Simulation summary

| Crystal | System | Theory | Remark | Result |
|---|---|---|---|---|
| *SiH3SiH2SiH2 → *SiH2SiH2 + *SiH3 on the Si-terminated (110) facet of Mo5Si3 | - | rev-vdW-DF2 | not checked against measurements; a bond is so stretched that an adsorbate may be little more than its pieces | ΔEr (each adsorbed species calculated separately) -1.04 eV |
| reaction Ni(tmeda)Cl2* → Ni(CH3N(CH3)CH2CHN(CH3)CH3)Cl2* + H* on Ni-terminated δ-Ni2Si(100) (axes b < a < c) | tmeda: tetramethylethylenediamine | RPBE//rev-vdW-DF2 | this method puts whole depositions too far uphill; may be bound too weakly, as this method favours another spin | ΔEr (each adsorbed species calculated separately) -0.22 eV |
| the reaction MoCp(CO)2(NO)* + O* → Mo(CO)2(NO)* + cyclo[CH(O)CHCHCHCH]* on Mo(110) | - | rev-vdW-DF2 | this method puts whole depositions too far uphill | ΔEr (each adsorbed species calculated separately) 1.84 eV |
| CH3NC(CH3)(O)NCH3* → Me-amd* + O* on the Ir(111) surface | Me-amd: N,N'-dimethylacetamidinate | optB88-vdW//rev-vdW-DF2 | not checked against measurements | ΔEr (each adsorbed species calculated separately) -0.93 eV |
| a-Si3N4 | reaction Si-N + HF → Si-F + H-N of one molecule with one Si-N bond, at one 1.74 Å bond picked as typical, with the attacked Si bonded to 4 N, and the leaving N to 3 Si at angles of 93° and 145° to the bond | r²SCAN on r²SCAN+rVV10 geometries | the same calculation in r2SCAN+rVV10 missed its lab check on reaction energies; a learned potential made the glass; the molecule splits at another bond first; the attacked bond doesn't fully break | reaction energy relative to the gas-phase molecule and the pristine glass (negative = exothermic) 0.23 eV |
| CHCHCHCC(ads) → CHCHCH(ads) + C2(ads) on CoSi2(111) (Si termination, Si precoverage 16.1 nm⁻²) | 1.12 nm² cell | r²SCAN+rVV10//rev-vdW-DF2 | not checked against measurements; the products may have a lower form, or attract | ΔEr (each adsorbed species calculated separately) 1.44 eV |
| Ru(0001) with a terrace Cl coverage of 4.0 nm⁻² | etch step *RuCl + *Cl → RuCl2(g) (the Ru is an adatom, and takes Cl from the terrace), 1.01 nm² cell | RPBE//r²SCAN+rVV10 | not checked against measurements; the open-shell product is less sure | energy change of reaction through to fully separated products 3.43 eV; desorption energy of the gas-phase product from its most stable adsorbed configuration found 3.39 eV |
| amorphous Al2O3 with 7.2 OH per nm² | reaction O-H* + MoCl5 → O-MoCl4* + HCl at a full inhibitor layer of butyltrihydroxysilane (bound by Si(nBu)(OH)3 + OH* → SiC4H11O3* + H2O; 3.6 per nm²), less one molecule per cell,, 1.11 nm² cell | optB88-vdW//r²SCAN+rVV10 | not checked against measurements; a product has no bond to the surface, and might desorb; one patch of a glass that a learned potential made; the reference layer relaxed to a lower form; the separated products may be too high; the slab has a lower form | reaction energy between isolated reactants and isolated products -1.33 eV |